Simulation summary

atomic F adlayer on the Al/Ru-terminated RuAl(110) surface, 10.5 F atoms/nm² by r²SCAN+rVV10 on rescaled rev-vdW-DF2 geometries (remark: the same calculation in rev-vdW-DF2 missed its lab check on pure metals; the slab may have a lower magnetic state; metastable, as a structure with a displaced host atom lies over 1 eV lower) → mean adsorption energy per F atom, F taken from gaseous HF minus ½ H2, negative if exothermic -1.05 eV